{"formula": "half-Heusler LiMgBi", "xc": "PBEsol", "wavenumber of the lowest-lying optical phonon at the Brillouin zone centre (negative if imaginary) [cm⁻¹]": 200.5}
{"formula": "FeAs", "sg": "P63/mmc", "case": "started as wurtzite", "observed": "FeAs (Pnma): density 7.85 g/cm³ (300 K)", "xc": "PBEsol", "remark": "not the ground state", "D_calc [g cm⁻³]": 6.583, "average distance from each atom to its closest neighbor [Å]": 2.312, "a [Å]": 4.005, "cell parameter along the c axis [Å]": 4.749, "shortest Fe–X distance (X any atom) [Å]": 2.312}